r²SCAN + spin-orbit coupling run on ordered CdTe0.25Se0.75 (R3m, No. 160), electron carriers (remark: The undoped crystal's own electrons and holes change the coefficient by 10 μV/K or more up to 10¹⁸ per cm³ at 600 K and up to 10¹⁹ at 900 K, and the second set's often at heavier doping and lower temperature too. Those values hang on the gap, and on giving electrons and holes the same relaxation time. r2SCAN usually makes a gap too narrow. HSE06 gives these bands a gap of 0.63 eV) finished: thermopower at 300 K for a doping level of 1e+18 cm⁻³ = -191 uV/K, thermopower at 300 K for a doping level of 1e+19 cm⁻³ = -65 uV/K